Computed values

Crystal	Symmetry	Functional	CIELAB lightness L*	a* value	Color parameter b*	C*ab
Ni5Si2	C2/c	r²SCAN	78	0.00	11	11